First-principles data

Within DFT (PBEsol), the (001) facet of ClO₄PU [Cmcm] (3.5 Å film) is found to have an average nearest-neighbour interatomic distance of 1.839 angstrom, a film thickness t from the outermost nuclear positions of 2.358 angstrom and a minimum interatomic distance of 1.561 angstrom.

The (11-20) surface of V2CGe [R3m] (5.9 Å film) was studied in DFT (r2SCAN), where its average nearest-neighbour interatomic distance equals 2.083 angstrom, its film thickness t from the outermost nuclear positions equals 4.534 angstrom and its minimum interatomic distance equals 1.899 angstrom.